formula	space group	case	method	remark	result
P_Si–H complex near the Si(001)/Si₄O₅N₂ interface	-	distance from interface 1 into the Si: 1.0 Å	HSE	one site in one model; this method missed its lab check	E(+2/0) − EV, with EV of Si 0.10 eV
amorphous Ga-Zn oxide (Ga:Zn = 2:1)	-	Ga atom (bonded to 4 O; 3.98 Å from the defect) at an O vacancy holding one H (charge -1; as H on metal; the missing O was bonded to 3 Ga; nearest metals Ga at 1.7 Å, Ga at 1.8 Å, Ga at 2.2 Å, Zn at 2.9 Å and Ga at 3.1 Å)	r²SCAN	not checked against measurements; a learned potential made the glass; metals trap two of the electrons; without the cell's charged background, about 0.2 eV higher per unit of positive charge; with the core hole its sign may differ	Ga 1s XPS binding energy shift (initial-state approximation) referenced to the mean of all Ga sites in the defect-free film -0.22 eV; initial-state gallium 1s core-electron binding energy minus that of the same atom without the defect -0.10 eV
β-Si3N4(10-10) with 4.5 NH2 and 4.5 NH per nm²	-	band of the rock of NH2 bonded to Si (the lower in wavenumber of 2 such; 2 modes per cell) at the reacting site after the step N-H* + HfCl4 → N-HfCl3* + HCl, 1.3 nm² cell	r2SCAN+rVV10	the product may have lower forms; less sure, as it couples to atoms that were held	participation of the named motion in the band 50 %
SiH3Cl adsorbed on Co/Si-terminated CoSi(100) precovered with 3.4 CO per nm²	-	1.17 nm² cell	rev-vdW-DF2	it may split as it lands	net atoms-in-molecules (AIM) charge of the adsorbate -0.13 e; ΔΦ (after minus before adsorption) -0.02 eV; harmonic ν_max of the adsorbate 2136 cm^-1
first transition state in the aqueous cleavage of the Si-Si bond of SiH2(NH2)-SiH3 (a cluster model of silicon-rich nitride) by F⁻	-	3 further explicit waters, etchant at 1 mol/L, associative path; at this point: Si-F forms	B3LYP-D4/C-PCM	-	Si–Si distance to the leaving group 2.397 Å; absolute value of the imaginary frequency 109 cm^-1; Si-F distance (forming bond) 2.181 Å; angle between the forming bond and the leaving-group bond 178 degrees
reaction Al(C2H5)2(EtCp)* → Al(C2H5)2* + (EtCp)* on Al/Ru-terminated RuAl(110)	-	-	harmonic transition-state theory on optB88-vdW//rev-vdW-DF2	the same calculation in rev-vdW-DF2 missed its lab check on barriers; an adsorbate's ring lies on the surface, and has nearly left its metal	200 °C forward rate constant, log10(k/s⁻¹) 12.0; 300 °C forward rate constant, log10(k/s⁻¹) 12.4; 400 °C forward rate constant, log10(k/s⁻¹) 12.6
monoclinic Al₇BN₈	Cm	Pt interstitial (Ptᵢ), chemically ordered alloy	r²SCAN	-	shortest Pt–N bond length, q = +4 2.10 Å; shortest Pt–N bond length, q = +2 1.82 Å; shortest Pt–B bond length, q = +1 1.91 Å; shortest Pt–B bond length, q = 0 1.89 Å; shortest Pt–B bond length, q = -2 1.92 Å
(110) face of GaP with no preadsorbed species	-	etch step *PH2 + *PH → *P + PH3(g) (PH3 forming from PH2 and a neighbouring PH; once the site has reacted with 3 HBr), supercell cross-section 1.25 nm²	RPBE//r2SCAN+rVV10	not checked against measurements; a better way to the gas may need less; the product's form varies between like surfaces	E_des of the gaseous product -0.11 eV
silicon-rich amorphous SiN:H containing 13 at.% hydrogen (modeled as Si₅₂N₅₆H₁₆)	-	one He atom, lowest-energy interstitial site of one cell, centre 2.74 Å from the nearest pristine host atom, shortest contact with the host He···H 2.75 Å	r2SCAN+rVV10	not checked against measurements; the glass is a bond-switching model	solution energy (relative to the free gas, negative if bound) -0.04 eV; solution-energy zero-point correction ΔE_ZPE 0.02 eV
H interstitial in an amorphous Sn-Zn mixed oxide (Sn:Zn = 1:1 by moles of metal)	-	-	HISS	a learned potential made the glass; not checked against measurements; in r2SCAN it would probably ionise first at some sites	σ(Ea,min) over sites for a single metal-to-metal H hop, q = -1 0.51 eV
the reaction Mo(NH2)(PF3)4* → Mo(PF3)4* + NH2* on Mo/N-terminated β-Mo2N(001)	-	-	RPBE//rev-vdW-DF2	this method puts whole depositions too far uphill	reaction energy with each species adsorbed separately -0.53 eV
gas-phase dissociation Ti(NHMe)(NMe2)3 → Ti(NMe2)3 + NHMe	-	-	B2GP-PLYP-D3(BJ)//ωB97X-D3(BJ)	not checked against measurements	bond dissociation energy at 0 K 3.79 eV
cubic Mg₃CdTe₄	P-43m	Nb substitutional on Cd (NbCd), chemically ordered alloy	HSE	-	luminescence band width at room temperature for capture of a hole by the defect with charge 0 0.30 eV
amorphous indium-zinc oxide (1:1 In:Zn)	-	O atom (bonded to 1 In and 2 Zn; 2.76 Å from the defect) at interstitial H (charge -1; as H on metal; nearest metals In at 1.8 Å, In at 2.7 Å, Zn at 2.9 Å, In at 2.9 Å and Zn at 3.5 Å)	r²SCAN	not checked against measurements; a learned potential made the glass; the structure isn't a minimum in HSE06; usually not the lowest form at this charge; without the cell's charged background, about 0.2 eV higher per unit of positive charge; with the core hole its sign may differ	O 1s XPS binding energy shift (initial-state approximation) referenced to the mean of all O sites in the defect-free film -0.24 eV; initial-state oxygen 1s core-electron binding energy minus that of the same atom without the defect -0.18 eV
gaseous Ni(EtCp)Cl	-	-	ωB97M-V//ωB97X-D3(BJ)	-	ground-state spin multiplicity 3
zinc-blende GaAs	-	Au interstitial (Auᵢ), spin-polarized, total moment 1 μB at charge state 0 and 0 μB at charge state -1, not the lowest-energy structure but a metastable one at charge state -1	DD-r2SCAN	one charge is never the lowest (negative U); such values missed their lab check	reorganisation energy λ for q = 0, starting at the q = -1 equilibrium geometry 0.32 eV; Huang–Rhys factor in charge state 0, starting from the geometry of charge state -1 33; energy of the effective phonon mode at charge 0, 1D configuration coordinate for the 0/-1 transition 9 meV; reorganisation energy λ for q = -1, starting at the q = 0 equilibrium geometry 0.38 eV; Huang–Rhys factor in charge state -1, starting from the geometry of charge state 0 32; energy of the effective phonon mode at charge -1, 1D configuration coordinate for the 0/-1 transition 12 meV
fluorinated α-Al₂O₃(0001) (15.3 bridging F nm⁻²)	-	recoil ejection of F from the surface, 25° off-normal (outward) kick at a random open azimuth on the outermost F atom, 2-fold F-Al bonded to the surface, 1.37 nm² surface cell at 0 K	r2SCAN molecular dynamics	not checked against measurements	Eth for recoil ejection 9.27 eV; recoil-threshold to frozen-atom-removal energy ratio 1.18
monoclinic GaAl₇N₈	Cm	Au substitutional on Ga (AuGa), chemically ordered alloy	DD-RSH-CAM	a charge may not be stable; a further charge may be stable	highest stable charge state 4 e
rhombohedral YOF	R-3m	As substitutional on F (AsF)	HSE	-	shortest As–O bond length, q = +6 1.83 Å; off-center displacement of As (charge state +6) 2.04 Å; off-center displacement of As (charge state +4) 2.19 Å; off-center displacement of As (charge state +2) 2.08 Å
zinc-blende SiGe	F-43m	Au substitutional on Si (AuSi), ordered phase of the alloy, minimum-energy defect configuration at each q	HSE	the spin is unsure; not checked against measurements	lowest diagonal component of the elastic dipole tensor in its principal axes, for charge state -1 and a Fermi level at the valence band edge (positive if it swells the crystal) -6.1 eV; median eigenvalue of Pij for q = -1 and EF = Ev (positive = lattice expansion) 7.1 eV; highest elastic dipole principal value for the defect with charge -1, Fermi level at the top of the valence band (expansion positive) 7.1 eV
C-type Sc₂O₃	-	Zr substitutional on Sc complexed with an O vacancy (ZrSc–VO), charge +1, on the Sc site with 6 O at 2.08 to 2.16 Å, atom: Zr with 5 O at 2.06 to 2.15 Å, part of the defect	HSE06 ΔSCF on r2SCAN geometries	such values missed their lab check, which had only other elements	Zr 3d core-level shift with respect to Zr_Sc in the +1 charge state -1.16 eV
Mo	Im-3m	ordered Ta-for-Mo substitution (1 per 16 Mo sites), uncharged Mo₁₅Ta ordered cell, symmetry Pm-3m, pulled along [100] under uniaxial stress	r²SCAN	-	spacing of the Mo-Mo neighbours stretched most by the load at 12.5% strain in tension 3.603 Å; spacing of the Mo-Mo neighbours stretched most by the load at 13.4% strain in tension 3.650 Å; spacing of the Mo-Mo neighbours stretched most by the load at 15% strain in tension 3.726 Å; spacing of the Mo-Mo neighbours stretched most by the load at 17.5% strain in tension 3.856 Å
polar o-HfO₂ with 6.25% of the cations replaced by Sn	-	(111)-oriented film at +2% biaxial strain, single Hf₃₀Sn₂O₆₄ special quasirandom structure, lowest unconstrained polarization-switching path found for 32 formula units	HSE06 on r2SCAN+rVV10 geometries	-	calculated band gap (at the transition state) 5.34 eV
one platinum atom incorporated on the silicon sublattice of TiSi at 5.0 Å below the Si/Ti-terminated (210) face	-	setting with a > c > b	BEEF-vdW on rescaled rev-vdW-DF2 geometries	the same calculation in rev-vdW-DF2 missed its lab check on pure metals	formation energy of substitutional Pt on the Si site (referenced to the elemental solids) 0.65 eV
clean wurtzite ZnO(10-10)	-	Cl atom (in Cl3Si; bonded to Si, and to Zn of the surface) of the adsorbed product of the step SiCl3* → SiCl2* + Cl* (earlier: Si2Cl6 dissociates at its bond to SiCl3; SiCl3 = trichlorosilyl), adsorbed at a surface density of 0.75 × 10¹⁴ per cm²	HSE06 ΔSCF on r2SCAN+rVV10 geometries	not checked against measurements; the product may have lower forms	Cl 2p3/2 binding energy minus that of Cl bonded to Si in gaseous Si₂Cl₆ -1.88 eV
*PtF₆ + *Zn → *PtF₅ + *ZnF on Pt(111)	-	-	harmonic transition-state theory on r2SCAN+rVV10//rev-vdW-DF2	the same calculation in rev-vdW-DF2 missed its lab check on barriers; a lower minimum than the products' lies just after the saddle; no saddle was found on the path	log10(k_rev/s⁻¹) at 300 °C, per site at unit coverages -1.8
monoclinic HfO₂	-	Y substitutional on Hf complexed with a Zr substitutional on Hf (YHf–ZrHf), charge +1, spin 1, about C1 symmetry, nucleus: O with 3 Hf at 2.06 to 2.16 Å, 2.6 Å from the atom with the most spin	r2SCAN on HSE06 geometries	-	electric quadrupole interaction constant eQV_zz/h of O-17 -1.74 MHz; Voronoi spin population of the atom 0.116 electrons
orthorhombic NiSi	Pnma	Be substitutional on Ni (BeNi), chemical potentials bounded by the elemental phases or spontaneous vacancy formation, competing compounds not considered	r²SCAN	not checked against measurements	solution energy of Be under Ni-rich conditions, relative to bulk Be 2.00 eV; solution energy of Be under Si-rich conditions, relative to bulk Be 1.05 eV
c-In₂O₃	-	Ti substitutional on In complexed with the O self-interstitial (Ti_In–Oᵢ), q = +2, S = 1/2, 6-fold coordinated In site with a mean O–In distance of 2.19 Å, approximate C1 symmetry	DD-PBE0 on HSE06 geometries	-	combined contribution of all indium atoms to the net spin magnetisation 0.00 electrons; combined contribution of all oxygen atoms to the net spin magnetisation 1.02 electrons; combined contribution of all titanium atoms to the net spin magnetisation -0.02 electrons
cubic Al₂Sc	Fd-3m	suspended (100)-oriented film, 1.83 nm in thickness,, 19 atomic planes, Al termination top and bottom, 300 K, I ∥ the less conductive in-plane <110> axis	RPBE on rescaled r2SCAN geometries	not checked against measurements	width-normalized ballistic conductance 8.36 G₀/nm; Sharvin conductance per unit area 0.350 ×10¹⁵ S/m²; area-normalized ballistic conductance relative to bulk 0.657; CRTA conductivity divided by the bulk value at identical τ 0.463
amorphous In-Ga oxide (In:Ga = 3:1)	-	O atom (bonded to 3 In and 1 Ga; 3.59 Å from the defect) at interstitial H (charge +1; as a hydroxyl; nearest metals In at 2.4 Å, In at 2.6 Å, In at 2.6 Å, In at 2.8 Å and In at 2.9 Å)	LAK on r2SCAN geometries	such values missed their lab check; a learned potential made the glass	¹⁷O quadrupolar coupling constant C_Q 1.59 MHz
initially bare MgO(100), then modified (O replaced by 2 F: 11.4 per nm²)	-	recoil ejection of MgF from the surface, kick along the outward normal to the group MgF as a whole with ligands that it shared with its neighbours, which has 4 Mg-F and 1 F-Mg bonds to the surface and whose Mg lies 0.45 Å below the highest atom, 1.41 nm² cell at 0 K, one trajectory after a recoil of 13.8 eV	r2SCAN molecular dynamics	-	force pulling the MgF fragment back toward the surface at 60.04 fs 2.26 eV/Å; force pulling the MgF fragment back toward the surface at 74.71 fs 1.85 eV/Å; force pulling the MgF fragment back toward the surface at 90.9 fs 1.03 eV/Å; force pulling the MgF fragment back toward the surface at 110.11 fs 0.42 eV/Å